Simulation summary

TaWMo5P7 (P3m1), neutral Mo vacancy (site 3 of 5), 42-atom cell by DFT-r2SCAN → DOS within ~0.4 eV of E_F 0.388 states/eV per atom
rock-salt CsF(110) surface (Fm-3m), slab thickness = 4.3 Å by PET-MAD-S 1.6 (machine-learned potential) → surface energy 0.26 J/m2
ordered Ba0.5Ca0.5Al2 (Pmmm), neutral Al_{i}, supercell of 24 atoms by DFT-PBE → largest atomic shift in the host crystal 0.906 Å
Pt9Ni3Fe2Mn2 (I4/mmm) by DFT-PBE → heat of formation -0.27 eV atom⁻¹
GeBi2Te4 (R3m), isolated sheet, 2L by rev-vdW-DF2 (remark: doubtful) → work function 4.46 eV
Al4CuRu (I422), Ag_{Ru}, on 1 of 4 sublattice sites by DFT-PBEsol → energy of substitution 1.71 eV
ordered Bi2Sb2Te1.5Se1.5 (Cm) by DFT-PBEsol (remark: doubtful: it includes the strain energy of another functional's geometry) → mixing energy relative to Bi8Te3Se3 and Sb8Te3Se3 in the C2/m structure 3.799 meV atom⁻¹
Al2InSb3 (I-4m2), neutral Sb_{Al}, supercell of 30 atoms by DFT-HSE06 (remark: doubtful) → calculated maximum bandgap in the neighbourhood of the Fermi energy 0.839 eV
CdTe (P3m1), As_{Te}, on 1 of 18 sublattice sites by DFT-PBEsol → unit-cell parameter a 4.562 Å, unit-cell parameter c 7.495 Å, average distance from the dopant site to its 4 nearest neighbors 2.580 Å, ΔV/V (per-atom volumes) -1.352 %
SnGeH, sheet, with F for the outermost H by DFT-PBE → average nearest-neighbour interatomic distance 2.134 Å, separation of the outermost nuclei along the surface normal 9.525 Å, nearest-neighbour distance from a substitution site to the rest of the slab 1.762 Å
ThCr2Si2-type Ir2YSi2 by PET-OMat-S (machine-learned potential) → heat of formation -1.09 eV atom⁻¹
Zn5CdO6 (R3) by DFT-PBEsol → volume per atom 12.5 Å³/atom
ordered Sc0.5In0.5N (R-3m), Ge_{In}, -2% (0001) biaxial strain ({111} of the parent cubic lattice), 1 out of 7 replaced by WC → calculated maximum bandgap in the neighbourhood of the Fermi energy 1.115 eV, calculated energy gap between occupied and unoccupied states 0.000 eV
ordered Ga0.25Al0.75N (P3m1) by DFT-PBEsol (remark: doubtful: it includes the strain energy of another functional's geometry) → heat of formation -1.21 eV atom⁻¹
cubic Na3SbSe4 (I-43m), neutral Va_{Na}, 32-atom supercell, referenced to the pure elements by DFT-PBEsol → formation energy 2.62 eV
ZnTe (F-43m), neutral Zn vacancy, 32-atom cell by DFT-r2SCAN → calculated maximum bandgap in the neighbourhood of the Fermi energy 1.809 eV, calculated energy gap between occupied and unoccupied states 0.000 eV; vs measured: undoped ZnTe (zinc blende, F-43m): band gap 2.25 eV
ordered In0.5Ga0.5S0.5Se0.5 (P3m1), isolated sheet, 4L by PBE+D3(BJ) (remark: doubtful) → IP 5.64 eV
AgCuGeSe3 (Cm), (010) surface, 8.2 Å film by MACE-MPA-0 (machine-learned potential) → surface energy 0.24 J/m2
ordered In0.75Ga0.25As0.5Sb0.5 (Pm), neutral Cu_{i}, supercell of 32 atoms by DFT-r2SCAN → DOS within ~0.4 eV of E_F 0.355 states/eV per atom
Y3Sc2Al2N7 (R3m), S substituting for N (site 2 of 7), 1 in 21 by DFT-r2SCAN (remark: doubtful) → energy of substitution 0.27 eV
L12-ordered PtFe3, neutral Va_{Pt}, in the iron-rich limit, using a cell of 32 atoms by MACE-MPA-0 (machine-learned potential) → formation energy 2.42 eV
W3Nb3C5 (Cm) by PET-MAD-S 1.6 (machine-learned potential) → Hill-averaged shear modulus G_H 138.2 GPa, polycrystalline Young's modulus (Hill) 349.2 GPa, ν (Hill average) 0.263, longitudinal acoustic velocity (polycrystalline average) 6.050 km s⁻¹, polycrystalline shear wave velocity 3.430 km s⁻¹, elastic Debye temperature θ_D 504.0 K
Mo4Se5S3 (Cm), sheet, 2 layers by rev-vdW-DF2 (remark: doubtful) → IP 5.32 eV
ordered Ge0.25Si0.75(010) surface (Imm2), film thickness: 19.2 Å, termination: H by DFT-PBEsol → electron affinity χ 3.91 eV